Calculated properties

Crystal	System	Theory	Mean polar displacement of the anions from their fluorite sites [Å]
Pca2₁ ZrO2 with an uncompensated oxygen-vacancy concentration of 1.56% of the O sublattice	(111) film at -2% biaxial strain, Zr32O63 cell	r²SCAN+rVV10	0.315